DFT results

With HSE, we obtain for a magnesium–carbon defect pair (Mg_{Si}–Cᵢ) in 4H-SiC [P6₃mc] (4H polytype, charge -1, spin 1/2, on the quasi-cubic site of Si, about Cs symmetry, nucleus: C with 4 Si at 1.86 to 1.90 Å, 3.03 Å from the atom with the most spin, mean of 2 alike) a smallest-magnitude principal value of the ¹³C hyperfine tensor of 9.66 MHz, an intermediate-magnitude principal value of the ¹³C hyperfine tensor of 9.74 MHz, a principal ¹³C hyperfine coupling constant of largest magnitude of 15.2 MHz and a core polarisation term of the ¹³C isotropic HFCC of -1.49 MHz.